We ran Meep, on r2SCAN on AlNbTiC [P-3m1] and found that its wire-grid polarizer extinction ratio at 365 nm is 35.3 dB and its WGP transmission T (λ = 365 nm) is 64 %.